Computed values

At the HSE06 level, La₃In₂Si [P3̄m1, no. 164] shows a density of states within about 0.2 eV of the Fermi energy of 0.369 states/eV per atom.
At the HSE06 level, Fe₃Sn₂Pb [P6̄m2, no. 187] shows a lowest ω_opt(Γ) (< 0 if imaginary) of 66.19 cm⁻¹.